PtPbSeTe [Pmn21] was studied in LDA, where its electronic density of states near the Fermi level (within about 0.2 eV) equals 0.443 states/eV per atom.
Within r²SCAN, the cadmium selenide CdSe [Fm-3m] (biaxially strained by +2.4% in the (110) plane) is found to have an electronic density of states near the Fermi level (within about 0.2 eV) of 0.114 states/eV per atom, a ΔE vs. the undeformed cell of 9.462 meV atom⁻¹ and a half-trace of the in-plane stress tensor (compression negative) of 2.676 GPa.
Within r²SCAN, TaTiW4Mo2 [P-4m2] is found to have a resistivity ρ at 300 K of 5 μΩ-cm.
Within HSE12, ordered In0.25Al0.75As0.25Sb0.75 [P3m1] is found to have a theoretical minimum direct band gap of 0.497 eV.
ordered ScTaSn0.75Ge0.25 [I4mm] was studied in r²SCAN, where its ΔH_f equals -0.5 eV/atom.
K5AgO2Po [P4/mmm] was studied in r2SCAN+D3(BJ)-ATM, where its average volume per atom equals 30 A^3/atom.
the barium iridium zinc oxide Ba2IrZnO6 [Fm-3m] was studied in PBEsol+SOC (remark: not the ground state), where its net magnetic moment μ equals 0.2 μB/atom.
Within SCAN+rVV10, InGa2B2As5 [R3m] is found to have a ΔH_f of 0.0 eV/atom.